DFT results

## Sb₂SeTe₂ in P1̄, 2D slab, number of layers: 2
MS1 results
electron affinity: 4.49 eV

## TiAu2Al in Fm-3m, Pt substituting for Au, 1 in 16
WC results
density of states N(E) averaged over approximately EF ± 0.4 eV: 0.626 states/eV per atom

## Ca₅Hg₃ in Fmmm, In(Hg) (9-fold site), sublattice concentration 1/12
HSE06 results
density of states N(E) averaged over approximately EF ± 0.4 eV: 0.684 states/eV per atom

## Cd₅Hg₃Se₄Te₄ in Pm, Cl(Te) (site 1 of 4), sublattice concentration 1/8
vdW-DF-C09 results
computed HOMO-LUMO gap: 0.000 eV

## GaBP2 in P-4m2, Bi substituting for P, 1 in 16
SCAN+rVV10 results
remark: doubtful: it includes the strain energy of another functional's geometry
substitutional energy: 2.53 eV

## BaSrF2 in R-3m, (11-20) surface, 11.0 Å film
HSE06 results
density of states N(E) averaged over approximately EF ± 0.2 eV: 0.218 states/eV per atom

## Ag2SiTe3 in P21/c, (010) surface, 10.9 Å film
optB88-vdW results
valence band maximum below the vacuum level: 5.08 eV

## titanium trichloride in C2/c, 2D slab, number of layers: 2
rVV10 results
magnetic moment per atom: 0.25 Bohr magnetons per atom

## YRh₂NiB in P2/m, O(B), sublattice concentration 1/6
r2SCAN results
density of states N(E) averaged over approximately EF ± 0.4 eV: 0.366 states/eV per atom

## Ti6PtSn2 in P-62m, Cd substituting for Sn, 1 in 6
LDA results
remark: doubtful: it includes the strain energy of another functional's geometry
substitutional energy: 1.49 eV

## LaPd5Al2 in I4/mmm, (100) surface, 6.2 Å film
r2SCAN results
avg. NN distance rNN: 2.615 Å
distance between the top and bottom atomic planes of the slab: 4.431 Å
min. internuclear distance: 2.463 Å

## IrAl3 in P42/mnm, Fe substituting for Ir, 1 in 8
HSE06 results
computed HOMO-LUMO gap: 0.000 eV